Calculated properties

## monoclinic Ge1 S1 Se1 (space group C2), ordered, space group C2
DFT (PBE) results
remark: doubtful: it includes the strain energy of another functional's geometry
energy relative to the I212121 ordering: 1.166 meV per atom